Calculated properties

VTiSiC3 (P3m1, #156) was studied in DFT-PBEsol, where its lowest optical phonon at the zone centre (negative if imaginary) equals 97.04 cm⁻¹.
Ca2Co3Au (R-3m, #166) was studied in BLYP, where its computed band gap equals 0.00 eV.
W2IrPt (P4/mmm, #123) was studied in DFT-HSE06 (remark: without LO-TO splitting), where its top optical phonon equals 197 cm⁻¹.
YGaH6 (R-3m, #166) (at the lattice parameters of YRhH6) was studied in GAM, where its density of states within about 0.2 eV of the Fermi level equals 0.066 states/eV per atom.
Within DFT-PBEsol, NbVFe (Imma) (-2.4% biaxial strain in the (010) plane) (remark: without LO-TO splitting) is found to have a top optical phonon of 405 cm⁻¹.
Within DFT-r2SCAN, zinc fluorozirconate (R-3, #148) (uniaxial strain ∥ [0001]: +0.8%) (remark: without LO-TO splitting) is found to have a top optical phonon of 658 cm⁻¹.
Within rVV10, Sr2Fe2OSe2F2 (I4/mmm) (at 4 GPa) is found to have a computed band gap of 0.00 eV.
Within DFT-HSE06, MgTaRu2 (P4/mmm, #123) is found to have a computed band gap of 0.00 eV.